Computed values

Q: What does DFT-PBEsol give for N$_{26}$Sc$_{20}$Zr$_{7}$ (R3m, No. 160) (wavelength: 555, thickness: 200)?
A: The reflectance difference between polarizations at 555 nm is 0 points.

Task: estimate the r2SCAN+rVV10 result for Cu$_{2}$InLiS$_{4}$ (I$\bar{4}$, No. 82).
Answer: reflectance difference between polarizations at 555 nm 1 points